## monoclinic HfO2 (P2_1/c), fluorine-for-oxygen substitution paired with a lanthanum-for-hafnium substitution, charge -1, spin 1/2, on the O site with 3 Hf at a mean 2.08 Å, about C1 symmetry, nucleus: Hf with 7 O at 2.05 to 2.23 Å, 3.36 Å from the atom with the most spin
r2SCAN on HSE06 geometries results
remark: hardly checked against measurements for such a metal; this charge is never the stable one; the orbital term is left out, and may be large; the isotropic part lacks core polarization
isotropic hyperfine coupling constant of ¹⁷⁷Hf: 13.5 MHz
dipolar ¹⁷⁷Hf hyperfine coupling constant T (A∥ = a_iso + 2T): -0.90 MHz